## diffusion of Se along the fcc Ag Σ5 (210)[001] symmetric tilt GB
RPBE results
remark: the same calculation in r2SCAN missed its lab check
energy of substitutional Se paired with an Ag-site vacancy, relative to the lowest-energy Se state there: 0.09 eV